| Formula | Symmetry | Case | Theory | Remark | Result |
|---|---|---|---|---|---|
| gaseous benzotriazole | - | - | ωB97X-D3(BJ) | - | vibrational zero-point energy 2.934 eV |
| bare Ru(0001) | - | reaction Hf(MeCp)2Me(OMe) → Hf(MeCp)2(OMe)* + Me* (Hf(MeCp)2Me(OMe) = methoxo(methyl)bis(methylcyclopentadienyl)hafnium) at a full inhibitor layer of butylphosphonic acid (bound by BuPO3H2 → PC4H10O3* + ½ H2; 5.7 per nm²), less one molecule per cell,, 1.57 nm² cell, gas at 10 Pa | transition-state theory on rev-vdW-DF2//r2SCAN+rVV10 | not checked against measurements; a surface atom is drawn up, over an unknown barrier; from a constrained structure, not a true saddle; its electronic state is in doubt; the reference layer relaxed to a lower form; with estimated vibrations | common logarithm of the forward reaction rate coefficient (per second, from the adsorbed state) at 250 °C -65.0 |
| molybdenum (Mo) | Im-3m, no. 229 | isolated 1.73 nm thick (100) slab, 11 ML, T = 300 K, I ∥ [001], atomic-sphere projection | r2SCAN | - | fraction of the ballistic conductance carried by layer 1 from the top 20.7 %; fraction of the ballistic conductance carried by layer 2 from the top 4.7 %; fraction of the ballistic conductance carried by layer 3 from the top 8.9 %; fraction of the ballistic conductance carried by layer 4 from the top 5.2 %; fraction of the ballistic conductance carried by layer 5 from the top 7.9 %; fraction of the ballistic conductance carried by layer 6 from the top 5.2 % |
| wurtzite CdS | P63mc | Hf on Cd's site | HSE06 + a hydrogenic model with r2SCAN's band mass | spin-orbit coupling matters here, and is left out; not converged with the cell's size; less sure for a partly filled d or f shell | double donor level (2+/+) above Ev 2.11 eV; double donor level (2+/+) below Ec 0.12 eV; donor level (+/0) above Ev 2.20 eV; donor level (+/0) below Ec 0.03 eV |
| diffusion of the Ru self-interstitial along the Σ9 (221)[1-10] symmetric tilt grain boundary in CsCl-type RuAl | - | - | PBEsol | not checked against measurements; may depend on the cell's width | barrier height for diffusive migration along [11-4] 2.99 eV; minimum migration barrier over directions, relative to the bulk value 0.32 eV; migration barrier in the easiest direction minus the bulk's, plus the segregation energy -4.03 eV |
| amorphous indium gallium zinc oxide with an atomic ratio of In:Ga:Zn = 3:1:2 | - | O atom (bonded to 1 Ga and 3 Zn at 1.84 to 2.16 Å), pristine, quenched model 4 | LAK on r2SCAN geometries | such values missed their lab check; a learned potential made the glass | ¹⁷O QCC (C_Q) -3.50 MHz |
| Al | Fm-3m | free-standing 0.46 nm thick (111) film, 2 atomic layers, 300 K, current along [1-21] | r2SCAN | not checked against measurements | ballistic conductance per unit width for a Fermi level shift of -0.2 eV 10.1 G₀/nm; ballistic conductance per unit width for a Fermi level shift of -0.1 eV 10.4 G₀/nm; ballistic conductance per unit width for a Fermi level shift of +0.1 eV 10.3 G₀/nm; ballistic conductance per unit width for a Fermi level shift of +0.2 eV 9.61 G₀/nm |
| indium gallium zinc oxide (InGaZnO4) | P2/m, no. 10 | manganese atom occupying a gallium lattice site, cation-ordered cell, M = 4 μB at charge 0, M = 5 μB at charge -1 | HSE06 + one-dimensional multiphonon theory | such values missed their lab check badly, and real capture can be far faster | electron capture cross section by direct multiphonon emission at 300 K for the defect in charge state 0 2.7e-20 cm²; electron capture cross section by direct multiphonon emission at 150 K for the defect in charge state 0 4.5e-23 cm²; electron capture cross section by direct multiphonon emission at 450 K for the defect in charge state 0 4.7e-19 cm²; direct multiphonon rate coefficient for electron capture at T = 300 K into the defect with initial charge q = 0 6.2e-13 cm³/s; local Arrhenius activation energy of the electron-capture cross-section σn at about 300 K, trap charge 0 before capture 0.21 eV |
| a-HfF4 | - | reaction Hf(OCH3)* + 3 F* → Hf vacancy + HfF3(OCH3)(g) at a top Hf atom (originally bonded to 6 F), 1.39 nm² slab cell | rev-vdW-DF2//r2SCAN+rVV10 | not checked against measurements; one site of one small amorphous model | desorption energy (E_des) of the etch product 2.56 eV |
| Si in place of one Rh atom 0.5 Å below the Si-terminated MnP-type RhSi(011) surface | - | c > a > b cell setting, Si does not stay on the site when relaxed | RPBE on rescaled rev-vdW-DF2 geometries | the same calculation in rev-vdW-DF2 missed its lab check on pure metals | Si_Rh defect formation energy with chemical potentials from solid Si and solid Rh 1.96 eV |
| a-AlOF | - | reaction Al(HCOO)* + F* + HCOOH(g) → Al(HCOO)2* + HF(g) at a top Al atom (originally bonded to 4 F and 2 O), rebuilt surface geometry, in-plane cell area 1.39 nm² | ωB97M-V//r2SCAN+rVV10 | not checked against measurements; a state may be metastable; one site of one small amorphous model | reaction energy for uptake of the ligand -0.04 eV |
| amorphous In2O3 | - | O atom (neighbours In at 2.10 Å (which has 6 O), In at 2.12 Å (6 O), In at 2.17 Å (6 O), In at 2.21 Å (5 O)), defect-free, quenched sample 1 | r2SCAN ΔSCF | not checked against measurements; a learned potential made the glass | O 1s binding energy relative to the average for oxygen in the defect-free film 0.51 eV |
| zinc blende gallium(III) arsenide | - | antisite arsenic on the gallium sublattice neighboring a beryllium atom occupying a gallium lattice site, charge -1, Cs symmetry, local vibrational mode: the highest of 3 | RPBE at r2SCAN's lattice | - | harmonic mode frequency ω (64-site supercell, Brillouin zone sampled at one point) 497 cm⁻¹ |
| gas-phase DEA channel AlH2(OH) + e⁻ → AlH2⁻ + OH | - | - | ωB97M-V//ωB97X-D3(BJ) | not checked against measurements | Eth (thermochemical, 0 K) 4.48 eV |
| carborundum (SiC) | F-43m, no. 216 | glide on (111) with slip vector 1/2[1-10], cut between bilayers, i.e. shuffle set | LDA on r2SCAN geometries | not checked against measurements | γ_usf with in-plane atomic positions held fixed and relaxation along the plane normal 3839 mJ/m² |
| isolated neutral V–Cr diatomic system | - | lowest state found, referenced to the free atoms | scalar-relativistic r2SCAN | not checked against measurements; r2SCAN's free V atom has a configuration that isn't the lowest in CCSD(T) | interaction energy ΔE_int at 0.8 Å 151.4 eV; interaction energy ΔE_int at 0.9 Å 85.17 eV; interaction energy ΔE_int at 1 Å 47.86 eV; interaction energy ΔE_int at 1.1 Å 25.71 eV; interaction energy ΔE_int at 1.2 Å 12.59 eV; interaction energy ΔE_int at 1.3 Å 5.276 eV |